Computed values

S adsorbed on clean Mo(211), coverage 4.1 nm⁻², surface area of 0.97 nm² per cell | r²SCAN+rVV10 (remark: from a provisional projection; r2SCAN+rVV10's magnetism here may be an artefact) | mean ICOHP of the intact Mo–Mo back bonds before modification, for surface Mo bonded to 1 S of the added atoms -2.13 eV | final-state average ICOHP of the unbroken back bonds to Mo of surface Mo atoms having 1 added S neighbors -2.02 eV